First-principles data

crystal & symmetry & system & theory & result \\
\hline
cubic Zn3HgSe4 & No. 215 & - & DD-RSH-CAM with spin-orbit coupling & calculated DD-RSH-CAM Eg(min. direct) − Eg(fundamental) 0.00 eV \\
rhombohedral MnV3Ta2 & No. 166 & (10-14) surface, non-spin-polarized & r²SCAN & surface formation energy 3.4 J/m^2 \\